Calculated properties

Formula; Symmetry; Method; Remark; Excess enthalpy over a mechanical mixture of F4̄3m CuI and F4̄3m CuCl [meV atom⁻¹]
Cu4I3Cl; P-43m; SCAN; doubtful: it includes the strain energy of another functional's geometry; 20.87